DFT results

| Compound | Case | Method | Remark | ΔE_B(In 1s, initial state) with respect to the pristine-film In average [eV] | Initial-state contribution to the In 1s binding energy shift, referenced to the same atom with no defect present [eV] |
|---|---|---|---|---|---|
| low-density amorphous InGaZnO4 (4.75 g/cm³) | In atom (with a share of the trapped electrons; neighbours O at 2.14, 2.20 and 2.38 Å; nearest metal Zn at 2.75 Å; 3.74 Å from the defect) at an O vacancy holding one H (charge -1; as H on metal; the missing O was bonded to 2 In and 1 Ga; nearest metals Ga at 1.7 Å, In at 1.9 Å, Ga at 3.3 Å, Zn at 3.6 Å and In at 3.7 Å) | r2SCAN | not checked against measurements; a learned potential made the glass; it may ionize in a larger cell; metals trap two of the electrons, and in HSE06 such forms are almost never as stable as charge +1; without the cell's charged background, about 0.2 eV higher per unit of positive charge; with the core hole its sign may differ | -0.61 | -0.48 |